DFT results

Stillinger-Weber (force field) gives Hg5SeTe4 (I-4) (remark: without LO-TO splitting) a maximum zone-center phonon frequency (no LO-TO splitting) of 200 cm-1.
DFT (PBEsol) gives HfCs2Br6 (P-3m1) (remark: without LO-TO splitting) a maximum zone-center phonon frequency (no LO-TO splitting) of 198 cm-1.